Simulation summary

[r²SCAN+rVV10] a-SiO₂ with a surface OH coverage of 4.1 per nm², reaction O-H* + Si(NCO)4 → O-Si(NCO)3* + HNCO, A = 1.45 nm² per cell (remark: one patch of a glass that a learned potential made; the slab has a lower form): bond distance of the new Si-O bond in the final state = 1.62 angstrom, bond distance of the new H-O bond in the final state = 0.96 angstrom